r²SCAN predicts that Ba2Hf2N3F3 in P4mm has an electronic DOS in a window of about ±0.2 eV centered on the Fermi energy of 0.106 states/eV per atom. r²SCAN predicts that the Ta-Sn compound Ta$_{3}$Sn in Pm$\bar{3}$n, cubic (+2.4% (001) biaxial strain) has an electronic DOS in a window of about ±0.2 eV centered on the Fermi energy of 0.936 states/eV per atom. r²SCAN predicts that ErNbO4 in I-4m2 has an electronic DOS in a window of about ±0.2 eV centered on the Fermi energy of 0.879 states/eV per atom, a spin polarization P close to the Fermi level of -100 % and a maximum local spin moment of 2.903 μ_B. GGA-PBEsol predicts that the tantalum titanium silicide TaTi$_{3}$Si$_{4}$ in Pmmm, orthorhombic has an electronic DOS in a window of about ±0.2 eV centered on the Fermi energy of 0.581 states/eV per atom. GGA-PBE predicts that Cd2SbI in P4/mmm has an electronic DOS in a window of about ±0.2 eV centered on the Fermi energy of 0.329 states/eV per atom and an average band velocity magnitude at E$_{F}$ of 8.589 10⁵ m/s. GGA-PBEsol predicts that Mo5Ag2 in Fmmm (-1.5% biaxial strain in the (001) plane) has an electronic DOS in a window of about ±0.2 eV centered on the Fermi energy of 0.677 states/eV per atom, an E$_{strained}$ − E$_{unstrained}$ of 10.56 meV atom⁻¹ and an average in-plane stress (tensile positive) of -7.162 GPa. rev-vdW-DF2 predicts that MnFeP2S6 in C2 (+1.5% uniaxial strain along [010]) has an electronic DOS in a window of about ±0.2 eV centered on the Fermi energy of 0.708 states/eV per atom, a spin polarization P close to the Fermi level of -5.89 %, a maximum local spin moment of 3.905 μ_B, an E$_{strained}$ − E$_{unstrained}$ of 0.921 meV atom⁻¹ and a uniaxial tensile stress (negative in compression) of 1.130 GPa. GGA-PBEsol predicts that the platinum palladium silicide PtPdSi in I$\bar{4}$m2, tetragonal has an electronic DOS in a window of about ±0.2 eV centered on the Fermi energy of 0.426 states/eV per atom and an average band velocity magnitude at E$_{F}$ of 6.790 10⁵ m/s. GGA-PBE predicts that the Ca-Pb compound Ca$_{3}$Pb in Pm$\bar{3}$m, cubic (+1.6% axial strain along [001] at fixed cross-section) (remark: doubtful) has an electronic DOS in a window of about ±0.2 eV centered on the Fermi energy of 0.312 states/eV per atom. WC predicts that CoV2S2Se2 in Cm (-0.5% biaxial strain in the (001) plane) has an electronic DOS in a window of about ±0.2 eV centered on the Fermi energy of 0.657 states/eV per atom. LAK gives the Ti-Mo compound TiMo in Cmmm, orthorhombic an electronic DOS in a window of about ±0.2 eV centered on the Fermi energy of 1.170 states/eV per atom and an average band velocity magnitude at E$_{F}$ of 4.277 10⁵ m/s. r²SCAN predicts that Pd$_{3}$Ti$_{3}$GeSi$_{2}$ in P$\bar{6}$2m, hexagonal (-3.6% (0001) biaxial strain) has an electronic DOS in a window of about ±0.2 eV centered on the Fermi energy of 0.557 states/eV per atom, an E$_{strained}$ − E$_{unstrained}$ of 35.96 meV atom⁻¹ and an average in-plane stress (tensile positive) of -11.10 GPa. GGA-PBE predicts that fluorite-type PtGa2 in Fm-3m has an electronic DOS in a window of about ±0.2 eV centered on the Fermi energy of 0.417 states/eV per atom and an average band velocity magnitude at E$_{F}$ of 9.906 10⁵ m/s. GGA-PBEsol gives the calcium indium silicide CaIn$_{2}$Si$_{2}$ in P4mm, tetragonal (+2% (001) biaxial strain) (remark: doubtful) an electronic DOS in a window of about ±0.2 eV centered on the Fermi energy of 0.190 states/eV per atom. GGA-PBE gives MnP-type nickel monosilicide in Pnma, orthorhombic (+1% axial strain along [010] at fixed cross-section) an electronic DOS in a window of about ±0.2 eV centered on the Fermi energy of 0.248 states/eV per atom. r²SCAN predicts that the lead germanide PbGe$_{3}$ in P6$_{3}$mc, hexagonal (in the SnGe$_{3}$ lattice) has an electronic DOS in a window of about ±0.2 eV centered on the Fermi energy of 0.112 states/eV per atom. GGA-PBEsol gives the lead titanium tantalum oxide Pb$_{2}$TiTaO$_{6}$ in I4/m, tetragonal (in the Ca$_{2}$TiTaO$_{6}$ lattice) an electronic DOS in a window of about ±0.2 eV centered on the Fermi energy of 0.259 states/eV per atom. revPBE gives BaZrAu4Al4 in P4mm (at 8 GPa) an electronic DOS in a window of about ±0.2 eV centered on the Fermi energy of 0.498 states/eV per atom. DFT-LDA gives HfTi2N3 in I4/mmm an electronic DOS in a window of about ±0.2 eV centered on the Fermi energy of 0.382 states/eV per atom. GGA-PBEsol gives TiOHCl in Pmm2, orthorhombic (+1.6% (001) biaxial strain, out-of-plane dimension fixed) an electronic DOS in a window of about ±0.2 eV centered on the Fermi energy of 0.401 states/eV per atom, an average band velocity magnitude at E$_{F}$ of 2.282 10⁵ m/s, a spin polarization P close to the Fermi level of -4.76 %, a maximum local spin moment of 0.927 μ_B, an E$_{strained}$ − E$_{unstrained}$ of 2.765 meV atom⁻¹ and an average in-plane stress (tensile positive) of 2.608 GPa. DFT-LDA gives the Ni-Ga-Sn compound Ni$_{6}$GaSn in P$\bar{6}$m2, hexagonal (+3.6% (0001) biaxial strain) (remark: doubtful) an electronic DOS in a window of about ±0.2 eV centered on the Fermi energy of 0.668 states/eV per atom. optB88-vdW gives NiPtGeSi in Pm, monoclinic an electronic DOS in a window of about ±0.2 eV centered on the Fermi energy of 0.369 states/eV per atom. GGA-PBEsol gives a sheet of ordered W$_{0.5}$Mo$_{0.5}$Te$_{2}$ an electronic DOS in a window of about ±0.2 eV centered on the Fermi energy of 0.198 states/eV per atom. TPSS gives hexagonal ReB2 in P63/mmc (at 3 GPa) an electronic DOS in a window of about ±0.2 eV centered on the Fermi energy of 0.214 states/eV per atom.